First-principles data

| Formula | Symmetry | Theory | Result |
|---|---|---|---|
| CaIn2As2 | R-3m | r2SCAN+rVV10 | average Ca Bader charge 1.44 e; average In Bader charge 0.59 e; average As Bader charge -1.31 e |
| ZrFe2BC | Cmcm | r2SCAN | average Zr Bader charge 1.92 e; average Fe Bader charge 0.32 e; average B Bader charge -0.89 e; average C Bader charge -1.67 e |
| C14H7N3O6 | P2/c | r2SCAN+rVV10 | average C Bader charge 0.29 e; average H Bader charge 0.12 e; average O Bader charge -0.72 e; average N Bader charge -0.17 e |
| Ba2AgIn | P4/mmm | r2SCAN | average Ba Bader charge 1.12 e; average Ag Bader charge -1.00 e; average In Bader charge -1.23 e |
| Ta3Nb4V | P4/mmm | r2SCAN | average Ta Bader charge -0.12 e; average Nb Bader charge 0.05 e; average V Bader charge 0.17 e |
| Li4Pt2AlGe | P-4m2 | r2SCAN | average Li Bader charge 0.85 e; average Pt Bader charge -2.36 e; average Al Bader charge 1.51 e; average Ge Bader charge -0.17 e |
| BaZr3O4F6 | Fm-3m | r2SCAN | average Ba Bader charge 1.69 e; average Zr Bader charge 2.77 e; average O Bader charge -1.31 e; average F Bader charge -0.79 e |
| ScZrC | C2/m | r2SCAN | average Sc Bader charge 1.47 e; average Zr Bader charge 0.83 e; average C Bader charge -2.31 e |
| Ti2Ni2Sn | P4/mbm | r2SCAN | average Ti Bader charge 1.37 e; average Ni Bader charge -1.16 e; average Sn Bader charge -0.43 e |
| Fr3RuH7 | Fmm2 | r2SCAN | average Fr Bader charge 0.79 e; average Ru Bader charge 0.43 e; average H Bader charge -0.40 e |
| Y2RhZn16 | R3m | r2SCAN | average Y Bader charge 1.65 e; average Rh Bader charge -0.84 e; average Zn Bader charge -0.15 e |
| Cs2Ni2PtSe4 | Fmmm | r2SCAN+rVV10 | average Cs Bader charge 0.78 e; average Ni Bader charge 0.36 e; average Pt Bader charge -0.14 e; average Se Bader charge -0.54 e |
| TiNb4Al | P2_1/m | r2SCAN | average Ti Bader charge 1.02 e; average Nb Bader charge -0.20 e; average Al Bader charge -0.22 e |
| C3H4KN9O3 | P-1 | r2SCAN+rVV10 | average K Bader charge 0.89 e; average C Bader charge 0.94 e; average O Bader charge -0.73 e; average N Bader charge -0.34 e; average H Bader charge 0.38 e |
| ordered Cs0.25Rb0.5K0.25Au | R-3m | r2SCAN | average Cs Bader charge 0.75 e; average Rb Bader charge 0.78 e; average K Bader charge 0.80 e; average Au Bader charge -0.78 e |
| AgCuVO4 | Pnma | r2SCAN+U | average Ag Bader charge 0.71 e; average Cu Bader charge 1.30 e; average V Bader charge 2.25 e; average O Bader charge -1.06 e |
| TlMgUCl6 | P-31c | r2SCAN+U | average Tl Bader charge 0.81 e; average Mg Bader charge 1.74 e; average U Bader charge 2.14 e; average Cl Bader charge -0.78 e |
| YMg2Pd4Sn | R-3m | r2SCAN | average Y Bader charge 1.70 e; average Mg Bader charge 1.57 e; average Pd Bader charge -1.29 e; average Sn Bader charge 0.31 e |
| Cs2NaCaF6 | Fm-3m | r2SCAN | average Cs Bader charge 0.92 e; average Na Bader charge 0.90 e; average Ca Bader charge 1.65 e; average F Bader charge -0.73 e |
| Zr6Rh5Pt | Immm | r2SCAN | average Zr Bader charge 1.61 e; average Rh Bader charge -1.54 e; average Pt Bader charge -1.93 e |
| AgAu2Sn4 | C2/m | r2SCAN | average Ag Bader charge -0.26 e; average Au Bader charge -0.90 e; average Sn Bader charge 0.51 e |
| Rb8Co3O8 | C2/m | r2SCAN+U | average Rb Bader charge 0.83 e; average Co Bader charge 1.12 e; average O Bader charge -1.25 e |
| YNi4In8 | I4/mmm | r2SCAN | average Y Bader charge 1.57 e; average Ni Bader charge -0.40 e; average In Bader charge 0.01 e |
| Ti(AsO4)F | C2/c | r2SCAN | average Ti Bader charge 2.47 e; average As Bader charge 2.92 e; average O Bader charge -1.17 e; average F Bader charge -0.71 e |
| Eu2SI2 | R-3m | r2SCAN+rVV10 | average Eu Bader charge 1.46 e; average S Bader charge -1.50 e; average I Bader charge -0.71 e |
| La2Pd2Al | P4/mbm | r2SCAN | average La Bader charge 1.40 e; average Pd Bader charge -1.28 e; average Al Bader charge -0.23 e |
| ScHf4Ti | C2 | r2SCAN | average Sc Bader charge 1.23 e; average Hf Bader charge -0.42 e; average Ti Bader charge 0.44 e |
| Ca3Au2Zn | P4/mmm | r2SCAN | average Ca Bader charge 1.36 e; average Au Bader charge -1.46 e; average Zn Bader charge -1.15 e |
| W2MoSe2S4 | P3m1 | r2SCAN+rVV10 | average W Bader charge 1.31 e; average Mo Bader charge 1.33 e; average Se Bader charge -0.56 e; average S Bader charge -0.70 e |
| NdCuAl | P-62m | r2SCAN | average Nd Bader charge 1.32 e; average Cu Bader charge -1.46 e; average Al Bader charge 0.14 e |
| Ti2Ir2Au | P4/mbm | r2SCAN | average Ti Bader charge 1.57 e; average Ir Bader charge -1.33 e; average Au Bader charge -0.47 e |
| TiV5C4 | C2/m | r2SCAN | average Ti Bader charge 1.72 e; average V Bader charge 1.12 e; average C Bader charge -1.83 e |